compound & space group & system & theory & result & measured \\
\hline
Mn$_{2}$AlB$_{2}$ MAB phase & - & Mn-site Mo, 1-in-10 replacement & GGA-PBE & lattice constant a 2.909 Å; lattice constant b 11.13 Å; lattice constant c 2.881 Å; mean distance from the doped site to its 6 nearest neighbours 2.237 Å; change in volume per atom 2.879 % & - \\
4H-SiC & P63mc & Al substituting for Si (site 2 of 2), 1 in 16 & GGA-PBEsol & lattice constant a 3.086 Å; lattice constant c 10.14 Å; mean distance from the doped site to its 4 nearest neighbours 1.976 Å; change in volume per atom 1.015 % & - \\
ordered Ga$_{0.75}$Al$_{0.25}$P & Amm2 & Ga-site Sn (site 2 of 2), 1-in-12 replacement & GGA-PBE & lattice constant a 3.958 Å; lattice constant b 7.818 Å; lattice constant c 11.01 Å; mean distance from the doped site to its 4 nearest neighbours 2.570 Å; change in volume per atom 1.961 % & - \\
Na$_{2}$HgSn & F$\bar{4}$3m & Hg-site Au, 1-in-8 replacement & GGA-PBEsol & lattice constant a 7.166 Å; mean distance from the doped site to its 8 nearest neighbours 3.028 Å; change in volume per atom -1.557 % & - \\
rutile-type SiO$_{2}$ & - & - & GGA-PBE & lattice constant a 4.238 Å; lattice constant c 2.691 Å & a = 4.18, c = 2.65 Å (stishovite, 298 K) \\
TiTaSi$_{4}$ & C2/m & - & r²SCAN & lattice constant a 15.53 Å; lattice constant b 3.532 Å; lattice constant c 7.162 Å; density 6.497 g/cm³; mean distance to the nearest neighbour 2.492 Å; β of the conventional cell 117.4 ° & - \\
Fe$_{3}$Al & Fm$\bar{3}$m & Al-site Sn, 12.5% Sn-doped & GGA-PBEsol & lattice constant a 5.715 Å; mean distance from the doped site to its 8 nearest neighbours 2.540 Å; change in volume per atom 1.513 % & - \\
CoCu$_{3}$ & P4/mmm & - & GGA-PBEsol & lattice constant a 2.473 Å; lattice constant c 7.314 Å; density 9.261 g/cm³; mean distance to the nearest neighbour 2.473 Å; shortest distance between two atoms 2.473 Å & - \\
YSc$_{4}$N$_{5}$ & I4/m & - & GGA-PBEsol & lattice constant a 7.198 Å; lattice constant c 4.571 Å; density 4.751 g/cm³; mean distance to the nearest neighbour 2.214 Å; mean distance from Sc to its 6 nearest neighbours 2.269 Å & - \\
Sr$_{2}$TiRuO$_{6}$ & P4/mmm & O-site N (next to 2 Ru), 16.7% N-doped & GGA-PBE & lattice constant a 5.661 Å; lattice constant c 3.816 Å; mean distance from the doped site to its 2 nearest neighbours 1.908 Å; change in volume per atom -0.034 % & - \\
ordered Ge$_{1.5}$Si$_{1.5}$N$_{4}$ & P$\bar{6}$ & N-site O (next to 3 Ge), 12.5% O-doped & GGA-PBEsol & lattice constant a 7.975 Å; lattice constant c 2.998 Å; mean distance from the doped site to its 3 nearest neighbours 1.936 Å; change in volume per atom 3.644 % & - \\
In$_{2}$GaAlN$_{4}$ & P2$_{1}$ & - & GGA-PBEsol & lattice constant a 6.638 Å; lattice constant b 5.352 Å; lattice constant c 6.732 Å & - \\
WMo$_{3}$S$_{4}$Se$_{4}$ & Cm & - & PBE+D3(BJ) & lattice constant a 25.51 Å; lattice constant b 3.216 Å; lattice constant c 5.560 Å & - \\
Ba$_{3}$TaTi$_{2}$O$_{9}$ & P2/m & Ti-site Fe, 1-in-4 replacement & GGA-PBEsol & lattice constant a 5.689 Å; lattice constant b 4.020 Å; lattice constant c 8.988 Å; mean distance from the doped site to its 6 nearest neighbours 2.093 Å; change in volume per atom 0.753 % & - \\
ZrSSe & P3m1 & - & PBE+D3(BJ) & lattice constant a 3.686 Å; lattice constant c 5.886 Å; density 4.848 g/cm³; mean distance to the nearest neighbour 2.598 Å; mean spacing of the layers 5.886 Å & - \\
Sb$_{2}$S$_{3}$ & R$\bar{3}$m & S-site As (6-fold site), +1.5% biaxial strain in the (0001) plane, 1/21 doping & PBE+D3(BJ) & lattice constant a 3.938 Å; lattice constant c 26.63 Å; mean distance from the doped site to its 6 nearest neighbours 2.857 Å; change in volume per atom -0.506 % & - \\